Computed values

According to RPBE//rev-vdW-DF2, the reaction CF3* → CF2* + F* on Ru(0001) has an intrinsic activation energy of the surface step, from the adsorbed reactant of 0.14 eV.